Compound, Space group, Case, Functional, Remark, Result
TaI4 adsorbed on N-terminated ε-TaN(10-11), -, -, detailed balance with unit sticking on rev-vdW-DF2, "this method missed its lab check on binding energies; some starts fell apart, so it may be short-lived", log10(k_des/s⁻¹) at 200 °C -39.1; log10(k_des/s⁻¹) at 300 °C -29.1; log10(k_des/s⁻¹) at 400 °C -22.2
amorphous In-Ga-Zn oxide (In:Ga:Zn = 5:1:6), -, "Zn atom (bonded to 4 O at 1.95 to 2.00 Å), defect-free, quenched sample 4", r2SCAN with semicore states, such values missed their lab check; a learned potential made the glass, ⁶⁷Zn NMR quadrupolar coupling parameter C_Q 22.5 MHz
reaction Sc(Me-amd)Cp2* → Sc(cyclo[CCHCHCHCH])(Me-amd)(Cp)* + H* on Al/Sc-terminated Al3Sc(111), -, "Me-amd: N,N'-dimethylacetamidinate", harmonic transition-state theory on rev-vdW-DF2, "this method missed its lab check on barriers; a lower path, on which other bonds change too, may exist", "log10 k_fwd (s⁻¹) at 200 °C 4.2; log10 k_fwd (s⁻¹) at 300 °C 5.8; log10 k_fwd (s⁻¹) at 400 °C 7.0; log₁₀(k_−1/s⁻¹), reverse step, per site with θ = 1 for each reacting adsorbate, T = 300 °C -3.8; log10 of the reactive sticking probability at 300 °C -3.0"
electron-induced heterolytic cleavage CH2Cl → CH2⁺ + Cl⁻ in the gas phase, -, -, PBE0-D3(BJ)//ωB97X-D3(BJ), not checked against measurements, thermochemical threshold at 0 K 11.08 eV
gaseous LaBr⁻, -, anion of: lanthanum monobromide, ωB97M-V//ωB97X-D3(BJ), -, ground-state 2S + 1 value 2
F on O's site in amorphous InGaZnO4 of low density (4.75 g/cm³), -, "at an O site originally bonded to Ga at 1.86 Å, Zn at 1.96 Å, Zn at 2.00 Å, Zn at 2.07 Å, Fermi level at the conduction band minimum, against ½F2 and ½O2", r²SCAN, a learned potential made the glass; not checked against measurements; one site in one model; in a larger cell the conduction band may take its electrons, defect formation energy E^f[X^q] for q = -1 0.73 eV
"single Ru adatom at a B step (with a triangular microfacet) of Ru(0001), with Sb in every third edge site", -, -, RPBE, "the adatom is metastable, as it's lower once it enters or rearranges the surface; functionals disagree on its spin; the added element's arrangement is assumed", energy change on moving from the terrace to the foot of the step -0.406 eV
alpha-quartz silica, -, "complex formed by C replacing O and Cu at an interstitial site (C(O)–Cu(i)), charge +1, spin 1, about C1 symmetry, nucleus: O with 2 Si at 1.64 to 1.68 Å and 1 Cu at 2.05 Å, 2.6 Å from the atom with the most spin", r2SCAN on HSE06 geometries, "the ground state is unsure; the sign means little, as η is near 1", ¹⁷O quadrupole coupling constant 4.27 MHz
Si_Hf–V_O pair at the 180° (010) DW in polar o-phase Hf0.5Zr0.5O2 (Pca2_1), -, "wall propagation by O passage through the cation plane, tetragonal mode flipped with zero polar-layer shift (local Pbca stacking), (001)-layered cations, total defect charge 0, sites (0, 0, 0) and (0.25, -0.25, 0.25) of the nonpolar prototype cell, 3-fold O site, areal pair density 1/(53 Å²)", HSE06 on r2SCAN+rVV10 geometries, not checked against measurements; the defect partly reverses its neighbours; a lower path may be missing; an upper bound, "activation energy of the single wall step that crosses the defect, taken in the easier direction 0.433 eV; barrier to the wall stepping through the defect in the less favourable direction 1.005 eV; overall energy barrier for the domain wall to pass the defect, easier direction 1.782 eV; highest overall energy barrier for domain-wall motion past the defect in the harder direction 1.783 eV"
zircon-type ZrSiO4, -, "O vacancy defect (Vac(O)), charge -1, spin 1/2, about Cs symmetry, nucleus: Zr with 7 O at 2.21 to 2.37 Å, with the most spin", DD-PBE0 on HSE06 geometries, "hardly checked against measurements for such a metal; the orbital term is left out, and may be large; the isotropic part lacks core polarization", axial hyperfine parameter b of ⁹¹Zr (defined by A∥ = a + 2b) 23.7 MHz
reaction Rh(Cp)* + H* → Rh* + CpH* on Si-terminated MnP-type RhSi(011) (axes b < a < c), -, -, rev-vdW-DF2, "this method missed its lab check; the path may rise further; only an estimate, as no saddle converged", "E_TS − E_IS, with the reactants adsorbed separately as the initial state 2.28 eV"
gas-phase reaction SnCl4(PMe3) → SnCl4 + PMe3, -, -, PBE0-D3(BJ), not checked against measurements, bond strength as the dissociation enthalpy at T = 298 K 95.0 kJ/mol; ΔS of reaction at T = 298 K and p = 1 bar 158 J/(mol K)
SiH2I adsorbed on Mo(110), -, -, rev-vdW-DF2, "this method missed its lab check; some starts fell apart, so it may be short-lived", E_f [SiH4(g)/HI(g)/H2(g) reference] -2.98 eV
gas-phase reaction GaMe2Et → GaHMe2 + C2H4, -, -, r2SCAN-D4//PBE0-D3(BJ), not checked against measurements, 298 K reaction enthalpy 116.2 kJ/mol
gas-phase dissociative electron attachment e⁻ + ZnH(SiMe3) → ZnH + SiMe3⁻, -, -, ωB97M-V//ωB97X-D3(BJ), not checked against measurements, thermochemical threshold at 0 K 2.01 eV
gas-phase dissociative ionization e⁻ + Ge(allyl)Cl3 → GeCl3 + allyl⁺ + 2 e⁻, -, -, B2GP-PLYP-D3(BJ)//ωB97X-D3(BJ), not checked against measurements, thermochemical threshold at 0 K 10.71 eV
amorphous HfO2 surface with an OH density of 6.7 nm⁻², -, "tricarbonyl(1,3-cyclohexadiene)ruthenium adsorbed, slab cell with a surface area of 1.19 nm²", transition-state theory on HSE06-D3(BJ)//r2SCAN+rVV10, not checked against measurements; one patch of a glass that a learned potential made, "E_a(molecular desorption, 250 °C) in the Arrhenius rate law 1.15 eV; decadic logarithm of the molecular desorption rate constant in s⁻¹ at 150 °C 4.2; decadic logarithm of the molecular desorption rate constant in s⁻¹ at 250 °C 6.9; decadic logarithm of the molecular desorption rate constant in s⁻¹ at 350 °C 8.6; decadic logarithm of the molecular desorption rate constant in s⁻¹ at 450 °C 9.9"
gaseous TaI4, -, name: tantalum tetraiodide, ωB97M-V//ωB97X-D3(BJ), not checked against measurements, adiabatic IE 6.88 eV; electron affinity E(optimized neutral) − E(optimized anion) 2.62 eV
Mo on W's site beside O on Se's site in free-standing monolayer 2H-WSe2, -, -, dielectric-dependent range-separated hybrid r2SCAN, -, most stable charge state for E_F at midgap 0.00 e; most positive stable charge state 0.00 e; lower end of the range of stable charges -1 e
free pair of neutral nickel and technetium atoms, -, "lowest-energy electronic solution found, head-on encounter, energy as E_CM", scalar-relativistic CCSD(T), "not checked against measurements; less sure, as one determinant describes the pair poorly", distance of closest approach r_0 at E = 1 eV 1.717 Å; distance of closest approach r_0 at E = 3 eV 1.632 Å; distance of closest approach r_0 at E = 10 eV 1.457 Å; distance of closest approach r_0 at E = 30 eV 1.253 Å; distance of closest approach r_0 at E = 100 eV 1.017 Å; distance of closest approach r_0 at E = 300 eV 0.805 Å
gold, Fm-3m, "Ir substituting for Au at an intrinsic stacking fault (ISF) on (111), vs. its position in the bulk host", r2SCAN (VASP), not checked against measurements, "E_site at d = 1.2 Å from the fault center (hexagonal layer) 0.099 eV; E_seg (cubic stacking, 3.6 Å from the fault midplane) 0.046 eV; E_seg (cubic stacking, 6.0 Å from the fault midplane) 0.008 eV; E_seg (cubic stacking, 10.7 Å from the fault midplane) 0.001 eV"
reactant complex of the gas-phase silylation Ni(acac)2 + Si2H6 → Ni(SiH3)(acac) + SiH3OC(CH3)(CHC(CH3)(O)), -, triplet; acac: acetylacetonate, ωB97X-D3(BJ), -, Si-O bond distance (bond that forms during the reaction) 3.07 Å; Si-O MBO (bond formed on reaction) 0.02
amorphous In-Ga-Zn oxide (In:Ga:Zn = 2:2:1), -, "Ga atom (bonded to 4 O; 3.11 Å from the defect) at interstitial H (charge +1; as a hydroxyl; nearest metals In at 2.6 Å, In at 2.8 Å, In at 2.9 Å, In at 3.0 Å and Ga at 3.1 Å)", HSE06 on r2SCAN geometries, "such values missed their lab check; a learned potential made the glass; the sign means little, as η is near 1", ⁷¹Ga quadrupolar coupling constant C_Q -10.9 MHz
Si–H oxidation reaction between Si(OH)F2-H and CH3C(O)OOH in water, -, "with 3 extra water molecules treated explicitly, 1 mol L⁻¹ etchant, oxidation via a multistep mechanism", ωB97M-V/SMD//B3LYP-D4, this method missed its lab check, Gibbs energy ΔG of the post-reactive complex relative to the reactants at infinite separation (25 °C) -436.9 kJ/mol